DFT results

crystal & theory & remark & Ru-H distance (new bond in the first product) [Å] & Ru-H Mayer bond order (new bond in the first product) & Hirshfeld charge on the Ru in the first product [e] \\
\hline
vapor-phase conversion of RuH(O)F$_{3}$ and SiH$_{4}$ into RuH$_{2}$(O)F$_{2}$ and SiH$_{3}$F by exchange of ligands & ωB97X-D3(BJ) & a species has a lower, rearranged form & 1.57 & 0.88 & 0.75 \\